Calculated properties

| crystal | space group | system | functional | density of states within about 0.2 eV of the Fermi level [states/eV per atom] |
|---|---|---|---|---|
| NbTiSr$_2$O$_6$ | #123 | +1.5% (001) biaxial strain | DFT (PBE) | 0.205 |
| hafnium(IV) carbide (HfC) | #225 | at the lattice parameters of TaC | RPBE | 0.136 |